r2SCAN predicts that Y2Co2Ge2C (C2/m) has a volume of 16 Å³ per atom.
r2SCAN gives hexagonal Tb$_2$MnIr$_3$ (P6$_3$/mmc, hexagonal) a bulk modulus of 169 GPa.
r2SCAN gives orthorhombic TaW$_3$B$_4$ (Pmm2, orthorhombic) a net magnetic moment of 0.0 μB per atom.
r2SCAN+rVV10 predicts that tetragonal KRu$_2$Sb$_2$ (I4/mmm, tetragonal) has a formation energy of -0.2 eV per atom.
r2SCAN+U predicts that tetragonal CaCuF$_4$ (I4/mcm, tetragonal) has a net magnetic moment of 0.0 μB per atom.
r2SCAN+rVV10 gives AgCu3Al4Te8 (P1) a formation energy of -0.4 eV per atom.
r2SCAN with spin-orbit coupling, by independent particles and with the shift to HSE06's gap, at long wavelengths predicts that Pb4(CO3)Br6·H2O (P21/m) (gap: HSE06, wavelength: 589, thickness: 500) has a long-wave refractive index by independent particles with spin-orbit coupling of 2.31 and a long-wave birefringence by independent particles with spin-orbit coupling of 0.076.
r2SCAN gives orthorhombic K$_3$Au$_4$ (Immm, orthorhombic) a net magnetic moment of 0.0 μB per atom.
r2SCAN+rVV10 gives monoclinic CuHgInTe$_3$ (Cm, monoclinic) a density of 6.70 g/cm³, an energy above competing phases of 4 meV/atom and a cohesive energy of 2.76 eV/atom.
r2SCAN+rVV10 gives the (103) facet of tetragonal BaPd$_2$Sb$_2$ (I4/mmm, tetragonal) a work function of 3.7 eV.
r2SCAN+rVV10 gives the (211) facet of Heusler Ru$_2$NbAl a work function of 4.1 eV.
r2SCAN gives the (0001) surface of La2N (R-3m) a work function of 3.3 eV.
PBEsol gives tetragonal Cu$_4$SiP$_8$ (I4$_1$/a, tetragonal) a bulk modulus of 103 GPa.
the study of adsorption in HSE06 (starting from r2SCAN+rVV10's structures) gives the (001) facet of monoclinic ScSbSe$_3$ (P2$_1$/m, monoclinic) an adsorption energy of O by HSE06 of 2.17 eV.
r2SCAN gives the (001) surface of Sc4S5 (I4/m) a work function of 3.4 eV.
r2SCAN+rVV10 gives a neutral tellurium monovacancy in tetragonal ErAgTe$_2$ (P-42$_1$m, tetragonal) (under tellurium-rich conditions) a formation energy of 3.0 eV.
r2SCAN+rVV10 gives tetragonal CdGa$_2$SnAs$_4$ (I-4, tetragonal) a density of 5.56 g/cm³, an energy above competing phases of 18 meV/atom and a cohesive energy of 3.18 eV/atom.
HSE06 predicts that orthorhombic LaHf$_4$N$_6$ (Cmcm, orthorhombic) has a theoretical band gap of 0.0 eV.
r2SCAN+U predicts that orthorhombic SrMnO$_2$I (Cmcm, orthorhombic) has a density of 4.64 g/cm³ and an energy above competing phases of -38 meV/atom.
r2SCAN+rVV10 gives cubic magnesium oxide (Fm-3m, cubic) a density of 3.62 g/cm³, an energy above competing phases of -1578 meV/atom and a cohesive energy of 5.36 eV/atom. Experimentally, it has a density of 3.6 g/cm³ (periclase, 298 K) and a cohesive energy of 5.14 eV per atom.
r2SCAN predicts that Ti3MoGa2 (Cmmm) has a density of 6.73 g/cm³, an energy above competing phases of -28 meV/atom, a cohesive energy of 4.71 eV/atom and a states at Fermi level of 0.29 per eV per atom.
RPBE predicts that the (001) surface of NbW2B4 (Immm) (slab: large) has an adsorption energy of O by RPBE of -1.40 eV.
r2SCAN predicts that orthorhombic La$_2$NiIr (Amm2, orthorhombic) has a formation energy of -0.5 eV per atom.
r2SCAN predicts that monoclinic Hf$_{15}$VO$_{32}$ (Cm, monoclinic) has a shear modulus of 87 GPa and a Young's modulus of 222 GPa.
r2SCAN predicts that triclinic Ti$_{16}$Sn$_3$WO$_{40}$ (P1, triclinic) (remark: the magnetic order is undecided) has a largest atomic moment of 0.43 μB, a magnetisation of 0.03 T and a size of the spin polarisation at Fermi level of 55 %.
r2SCAN gives Hg2Ni2SF6 (Fd-3m) a formation energy of -1.8 eV per atom.
r2SCAN+U predicts that orthorhombic LiMo$_2$O$_4$ (Imma, orthorhombic) has a density of 5.24 g/cm³ and an energy above competing phases of 33 meV/atom.
r2SCAN gives tetragonal HoCr$_2$Ge$_2$C (P4/mmm, tetragonal) (remark: 4f moments left out) a net magnetic moment of 0.0 μB per atom.
r2SCAN+rVV10 predicts that orthorhombic silver thioarsenate (Pmn2$_1$, orthorhombic) has a bulk modulus of 49 GPa.
HSE06 gives orthorhombic Ca$_2$PN$_3$ (Cmce, orthorhombic) a theoretical band gap of 3.9 eV.
r2SCAN predicts that orthorhombic Te$_2$SeO$_7$ (Pmn2$_1$, orthorhombic) has a formation energy of -0.9 eV per atom.
r2SCAN gives NdRh2Si2 (I4/mmm) a density of 7.95 g/cm³, an energy above competing phases of -87 meV/atom and a states at Fermi level of 0.49 per eV per atom.